Calculations on the reaction Al(C2H5)Cl2* → AlCl2* + C2H5* on Al/Cu-terminated θ-CuAl2(101) with optB88-vdW//rev-vdW-DF2 (remark: the same calculation in rev-vdW-DF2 missed its lab check) yield a barrier height from the adsorbed reactant to the transition state of 0.87 eV and a TS energy vs. gas-phase reactant of -0.67 eV.

With DD-r2SCAN, we obtain for Hf substituting for Al next to H in an interstitial position (Hf_{Al}–H_{i}) in corundum (aluminum(III) oxide) (ground-state configuration in each charge state) (remark: the supercell may bias an open shell's anisotropy; not checked against measurements) a lowest of the three principal elastic dipole components, charge -1, Fermi level pinned to the VBM (positive = lattice dilation) of 11.5 eV, an intermediate principal component of the defect elastic dipole in charge state -1, Fermi energy at the valence-band maximum, positive for a defect that expands the host of 32.3 eV and a maximum principal elastic dipole, charge -1, E_F − E_VBM = 0 (positive for expansion) of 35.9 eV.

Calculations on the etch step (*N)2(*NH)Si(NH2) + HBr(g) → (*N)2(*NH)SiBr + NH3(g) (HBr replacing NH2) on NH2/NH-terminated β-Si3N4(0001) (6.0 and 6.0 nm⁻², respectively) (1.50 nm² slab cell) with transition-state theory on RPBE//r2SCAN+rVV10 (remark: r2SCAN+rVV10 missed its lab check on barriers; a higher saddle may lie on the way; the saddle covers only a later part of the step) yield a log10 of the rate constant (s⁻¹) from the adsorbed state at 25 °C of -20.1, a log10 of the rate constant (s⁻¹) from the adsorbed state at 250 °C of -5.8 and a log10 of the rate constant (s⁻¹) from the adsorbed state at 600 °C of 1.9.

Calculations on gaseous Cr(CO)4(PH3) (name: tetracarbonyl(phosphine)chromium) with ωB97M-V without VV10//ωB97X-D3(BJ) (remark: not checked against measurements) yield a mean static electronic polarizability volume α′ of 18.8 Å^3.

Calculations on interstitial hydrogen near the interface of an Al2O3 layer on As-terminated GaAs(001) (defect 1.0 Å deep in GaAs from its bottom As-terminated (001) face (interface 2, with Al2O3), +1 state bonded to 1 As, -1 state to 1 As) with HSE06 hybrid DFT (remark: one site in one model; this method missed its lab check) yield an isotropic 75As hyperfine splitting constant of the atom bearing the most spin density, in the 0 charge state of 599.0 MHz.

With rev-vdW-DF2, we obtain for NiCp(NO) adsorbed on Al-terminated NiAl(100) (remark: this method missed its lab check; an adsorbate's ring lies on the surface, and has nearly left its metal) an energy of adsorption (negative = exothermic) of -3.82 eV and an E_f [Ni(s)/CH4(g)/NH3(g)/H2O(g)/H2(g) references] of 5.37 eV.

Calculations on H2O* → OH* + H* on Ru(0001) already carrying 2.9 × 10¹⁴ PF3/cm² (slab cell with a surface area of 1.02 nm²) with harmonic transition-state theory on optB88-vdW//rev-vdW-DF2 (remark: the same calculation in rev-vdW-DF2 missed its lab check on clean surfaces' barriers; any barrier to entering the layer is left out) yield a log10 γ (reaction probability per gas-phase collision with the surface, no blocking by the layer, 300 °C) of -3.6.

Calculations on F substituting for C next to F in an interstitial position (F_{C}–F_{i}) in 4H-carborundum (at a cubic (k) C lattice site, total spin moment 0 μB in the +2 charge state and 1 μB in the +1 charge state) with HSE06 hybrid DFT (remark: such values missed their lab check) yield a relaxation energy in charge state +2, from the equilibrium geometry of charge state +1 of 0.17 eV, a Huang–Rhys factor S for relaxation in charge state +2 from the geometry of charge state +1 of 2.3, an effective harmonic phonon energy of the q = +2 potential energy curve in the +2/+1 configuration coordinate diagram of 52 meV, a relaxation energy in charge state +1, from the equilibrium geometry of charge state +2 of 0.16 eV, a Huang–Rhys factor S for relaxation in charge state +1 from the geometry of charge state +2 of 2.2 and an effective harmonic phonon energy of the q = +1 potential energy curve in the +2/+1 configuration coordinate diagram of 50 meV.

With HSE06 hybrid DFT, we obtain for As on N's site next to interstitial N in wurtzite GaN [P63mc] (net spin 1 μB at charge +2 and 0 μB at charge +1) (remark: it has rearranged away from the named sites; one charge is never the lowest (negative U); the pair isn't bound at some charges; such barriers missed their lab check, and real ones can be far lower) a classical activation energy for electron capture at charge +2, from the CC diagram of 0.65 eV, a Marcus electron-capture barrier, q = +2 of 0.82 eV, a classical hole capture barrier at charge +1 from the configuration coordinate diagram of 0.16 eV and a Marcus barrier for hole capture in charge state +1 of 0.10 eV.

Calculations on interfacial In in the Mo(110)/N-TiN(111) coincidence interface (N-terminated TiN) (most compressed Mo site, solute density 1/0.98 nm⁻², coincidence cell 14:13, twist 0.8°, ε(TiN) = 0.2%, -2.7%) with r2SCAN meta-GGA (remark: not checked against measurements; an idealized interface, with no sites tried inside the TiN) yield an E_seg vs. substitutional solute in bulk Mo (E_seg < 0: segregation favored) of 0.98 eV.

Calculations on GaSb (F-43m) with Sn on 3.12% of the Sb sites (5.5×10²⁰ cm⁻³) (periodic array of neutral dopants, at the undoped r2SCAN+rVV10 lattice, no spin-orbit coupling) with r2SCAN meta-GGA (remark: not checked against measurements) yield a VBM position above E_F in the charged, jellium-compensated undoped cell with the same hole count of 0.253 eV.

Calculations on Mg substituting for Hf next to Sr substituting for Hf (Mg_{Hf}–Sr_{Hf}) in HfZrO4 (hafnium zirconate) [Pc, no. 7] (polar orthorhombic phase, Hf and Zr in alternate (001) planes, charge -1, spin 1/2, about C1 symmetry, nucleus: Hf with 7 O at 2.05 to 2.27 Å, 4.56 Å from the atom with the most spin) with DD-PBE0 on HSE06 geometries (remark: this charge is never the stable one; the isotropic part lacks core polarization) yield an A_iso(¹⁷⁷Hf) of 0.74 MHz and a ¹⁷⁷Hf dipolar HFC A_dip (A∥ = A_iso + 2A_dip) of 0.22 MHz.

With HSE06 hybrid DFT, we obtain for S on C's site next to interstitial C in C [Fd-3m] (in its lowest form at each charge) a lowest of the three principal elastic dipole components, charge +2, Fermi level pinned to the VBM (positive = lattice dilation) of 27.9 eV, an intermediate principal component of the defect elastic dipole in charge state +2, Fermi energy at the valence-band maximum, positive for a defect that expands the host of 46.6 eV and a maximum principal elastic dipole, charge +2, E_F − E_VBM = 0 (positive for expansion) of 70.1 eV.

With r2SCAN+rVV10, we obtain for the reaction GeH4(g) → GeH3* + H* (dissociative adsorption; GeH3 goes to the N atom and H to the Al atom) at two bonded surface atoms (bare Al and bare N) on bare AlN (11-20) surface (A_cell = 1.07 nm²) (remark: so low a frequency is only rough) a lower limit for the imaginary reaction-coordinate frequency of the activated complex of 111 1/cm.

With r2SCAN meta-GGA, we obtain for cleavage through a sheet of Mn on Ir sites in the (111) plane of cubic Ir (iridium) [Fm-3m, no. 225] (3.91 Mn atoms/nm² (1 per 4 primitive surface cells), charge-neutral supercell, cleaved between atomic layers 2.22 Å apart) (remark: this method missed its lab check) a segregation energy per Mn atom from the bulk to the relaxed fracture surface (negative for an embrittler) of -0.12 eV and a relative change in relaxed work of separation with respect to the pure crystal of -1.5 %.

With RPBE//r2SCAN+rVV10, we obtain for the etch step *OH + *OH → *O + H2O(g) (H2O forming from OH and a neighbouring OH; once the site has reacted with 2 HBr) on clean hexagonal La2O3(0001) (A_cell = 1.20 nm²) (remark: not checked against measurements; the initial surface may have a lower form; the product is barely a minimum) a ΔE to the adsorbed products, before desorption of 1.21 eV.